Simulation summary

Formula; Case; Functional; Remark; Result
methylated amorphous SiO2 with 2.8 Si-CH3/nm² and 1.4 OH/nm² (model of SiOCH); reaction OH* + phenol → OPh* + H2O, 1.45 nm² supercell; rev-vdW-DF2//r2SCAN+rVV10; "r2SCAN+rVV10 missed its lab check on barriers; one patch of a glass that a learned potential made; the slab may have a lower form"; "activation energy E_a referenced to the adsorbed state 1.47 eV; TS energy relative to separated reactants 0.67 eV"
a-InGaZnO4 at a low density of 4.75 g/cm³; "Ga atom (neighbours O at 1.81, 1.83, 1.94 and 1.97 Å; nearest metal Zn at 2.87 Å), quenched sample no. 7, free of defects"; r2SCAN ΔSCF; "not checked against measurements; a learned potential made the glass"; Ga 2p chemical shift in binding energy, referenced to the average of all Ga sites in the defect-free film 0.31 eV
reaction TaCp(CO)2* → Ta(CO)2* + (Cp)* on Al-terminated Al3Ta(110); -; optB88-vdW//rev-vdW-DF2; "the same calculation in rev-vdW-DF2 missed its lab check; a much lower path may exist; DFT didn't follow the whole path"; activation energy from the adsorbed reactant 1.82 eV
Si–N bond cleavage by aqueous OH⁻ in the silicon nitride cluster model Si(NHSiH3)(OH)2-NHSiH3; with 3 extra explicit water molecules and 1 M etchant, via an associative route; PBE0-D3(BJ)/SMD//B3LYP-D4; "this method missed its lab check; the change with temperature is unreliable; ωB97M-V's Si-N barriers are far below those from measured etch rates"; log10 k (Eyring, per bond, k in s⁻¹, 80 °C, 1 M etchant) 2.1
bare Ru(0001); "(cyclopentadienyl)tris(dimethylamido)hafnium adsorbed on a full inhibitor layer of C6H6 (bound by C6H6 → C6H6*; 2.5 per nm²), less one molecule per cell,, 1.57 nm² cell"; transition-state theory on optB88-vdW//r2SCAN+rVV10; "not checked against measurements; with estimated vibrations"; "Arrhenius activation energy E_a,des for desorption of the intact molecule, T = 250 °C 1.53 eV; log10 of the first-order rate constant for molecular desorption in s⁻¹ at 150 °C 5.6; log10 of the first-order rate constant for molecular desorption in s⁻¹ at 250 °C 9.1; log10 of the first-order rate constant for molecular desorption in s⁻¹ at 350 °C 11.5"
outward diffusion of O at the Ni-terminated δ-Ni2Si(100) surface; axes b < a < c, the most weakly bound atom of an adsorbed layer of 5.7 O atoms/nm² (3 per cell), with the others left on the surface, from its most stable site 2.15 to 4.3 Å deep to that up to 2.15 Å deep; r2SCAN+rVV10 + harmonic transition-state theory on rescaled rev-vdW-DF2 geometries and vibrations; "not checked against measurements; a whole plane shifted sideways, so it may depend on the slab's size"; "decimal logarithm of the rate constant k in reciprocal seconds at 200 °C -1.2; decimal logarithm of the rate constant k in reciprocal seconds at 300 °C 1.2; decimal logarithm of the rate constant k in reciprocal seconds at 400 °C 2.8"
the reaction Mo(N(CH3)2)4(g) + 2 BH3(g) → Mo(s) + 2 BH2N(CH3)2(g) + 2 CH2NH(g) + 2 CH4(g); -; RPBE//rev-vdW-DF2; this method missed its lab check, putting depositions too far uphill; "electronic energy of reaction -4.59 eV; reaction free energy at 200 °C with each gas at 1 bar -6.67 eV; reaction free energy at 300 °C with each gas at 1 bar -7.10 eV; reaction free energy at 400 °C with each gas at 1 bar -7.52 eV"
one Co atom adsorbed on 4% biaxially tensile-strained free-standing pristine monolayer 1H-WSe2; -; RPBE on r2SCAN+rVV10 geometries; not checked against measurements; penetration barrier through the sheet from the most stable site 0.90 eV
polar orthorhombic (Pca21) HfO2 with Al on 6.25% of the cation sites and compensating vacancies on 1.56% of the O sites; clamped to the polar phase's (111) plane at 0% biaxial strain, in its own lowest orientation, one quasi-random Hf30Al2O63 cell; HSE06 on r2SCAN+rVV10 geometries; not checked against measurements; total energy difference with respect to the Pca2_1 ferroelectric film 0.0 meV per formula unit
antipolar Pbca phase of HfO2; in-plane lattice fixed to the polar phase's (011) plane at -2% biaxial strain, most stable orientation of this phase; HSE06 on r2SCAN+rVV10 geometries; not checked against measurements; theoretical VBM–CBM gap 6.11 eV
the reaction Al(C2H5)2(acac)* → Al(C2H5)(acac)* + C2H5* on Al/Rh-terminated RhAl(110); acac: acetylacetonate; optB88-vdW//rev-vdW-DF2; "the same calculation in rev-vdW-DF2 missed its lab check; DFT didn't follow the whole path"; "activation energy from the adsorbed reactant 0.43 eV; energy of the activated complex relative to the reactant in the gas phase -1.26 eV"
single O2 molecule in an interstitial position in amorphous 1:2 In-Zn oxide; at a site beside a void where it rests at charge 0 as a triplet O2 molecule, with O bonded to Zn at 2.17 Å, Zn at 2.43 Å, and O bonded to no metal, Fermi level at the conduction band minimum, against O2 gas; DFT-r2SCAN; "a learned potential made the glass; not checked against measurements, and a related check on crystals missed; without dispersion; one site in one model"; "defect formation energy, q = 0 0.69 eV; defect formation energy, q = -1 0.06 eV"